First-principles data

r2SCAN+U gives CrVO4 (C2/m) a magnetic moment of 0.50 μB per atom. r2SCAN gives a Fe6BC(1 1 1) slab (Pmc21) a surface energy of 2.42 J/m². Boltzmann equation in r2SCAN, with Lu's mass set to 70 gives LuGaO3 (P63cm) (temperature: 300, mass of: Lu, mass: 70.0) a mean lattice thermal conductivity at 300 K by the Boltzmann equation in r2SCAN, with one element's mass changed of 15.87 W/(m K), a lattice thermal conductivity in its best direction at 300 K by the Boltzmann equation in r2SCAN, with one element's mass changed of 19.18 W/(m K), a lattice thermal conductivity in its worst direction at 300 K by the Boltzmann equation in r2SCAN, with one element's mass changed of 14.21 W/(m K), a ratio of the best direction's lattice thermal conductivity to the worst's at 300 K by the Boltzmann equation in r2SCAN, with one element's mass changed of 1.35, a mean lattice thermal conductivity with one isotope of each element at 300 K by the Boltzmann equation in r2SCAN, with one element's mass changed of 15.92 W/(m K) and a mean width of the phonons, as a share of their frequency, at 300 K by the Boltzmann equation in r2SCAN, with one element's mass changed of 1.87 %. PBEsol, with the gap widened to HSE06's gives SiSe2 (P42/nmc) an electronic permittivity with the gap widened to HSE06's of 5.8 and a static permittivity with the gap widened to HSE06's of 8.2. HSE06 predicts that BaSm2CoO5 (Imm2) has a formation energy of -2.91 eV per atom. HSE06 predicts that MnSb4O12 (P1) has a free path beyond which half of the heat is carried at 300 K by the Boltzmann equation in HSE06 of 101.1 nm and a share of the heat-carrying phonons' scattering that is by four-phonon collisions at 300 K by the Boltzmann equation in HSE06 of 2.7 %. r2SCAN+rVV10 gives CsAuP (Cmce) a magnetic moment of 0.00 μB per atom. r2SCAN predicts that Cu2GaTe3 (Cc) has a magnetic moment of 0.00 μB per atom. r2SCAN+rVV10 predicts that Ag2MgSnS4 (P-42m) has a bulk modulus of 60 GPa. r2SCAN predicts that Ni3(PO4)(P2O7) (P21/c) has a volume of 11.3 Å³ per atom. r2SCAN gives elpasolite K2NaScF6 a magnetic moment of 0.00 μB per atom. r2SCAN gives Pd2B (Pnnm) a density of 9.76 g/cm³, an energy above competing phases of -32 meV/atom, a cohesive energy of 5.07 eV/atom and a states at Fermi level of 0.26 per eV per atom. As measured, it has a density of 9.93 g/cm³ (orthorhombic, theoretical density). r2SCAN predicts that Sr4Nb3O10 (I4/mmm) has a bulk modulus of 164 GPa. r2SCAN gives SrNi2F6 (P-31m) a bulk modulus of 80 GPa. r2SCAN+U predicts that perovskite ScCrO3 has a density of 4.83 g/cm³ and an energy above competing phases of 23 meV/atom. BSE on r2SCAN predicts that LiTl4F5 (P-1) (element: F) has a depth of the F K edge's first peak under the conduction band by the Bethe-Salpeter equation of 0.5 eV and a linear dichroism of the F K edge of 1.43 Mb. the Bethe-Salpeter equation (on r2SCAN's bands, from G0W0's gap) gives Mg2VN3 (Cmc21) (gap: G0W0) a theoretical photon energy of the first bright exciton (counted from G0W0's gap) of 3.07 eV. strained cells' levels (r2SCAN, without spin-orbit coupling) predicts that SbS2 (C2/m) has an electrons' deformation potential of 3.2 eV. r2SCAN gives XA-type Fe2CoSi a formation energy of -0.32 eV per atom. r2SCAN0 predicts that SrCa3O4 (Pm-3m) has a static dielectric constant of 15.8. LDA predicts that TiOF (P4/mmm) has a magnetic moment of 0.00 μB per atom. HSE06 with independent particles, at long wavelengths gives NaBa3RuO6 (R-3c) a long-wave birefringence by independent particles on HSE06's bands of 0.016 and a long-wave refractive index by independent particles on HSE06's bands of 2.09. a fit to the RPA's screening (on r2SCAN's bands) predicts that Ra2Y2O5 (Pbam) has an inverse range of the screening of 1.36 Å⁻¹. r2SCAN predicts that Th3P4-type Hf3N4 has a share of the heat-carrying phonons' scattering that is by four-phonon collisions at 300 K by the Boltzmann equation in r2SCAN of 4.8 %.